Simulation summary

At the HSE level, CsTcH2Br8 [P-1] shows a calculated Eg of 1.0 eV.
At the r²SCAN level, Ca3Sr2Ba3 [Immm] shows a net magnetization of 0.0 μB/atom.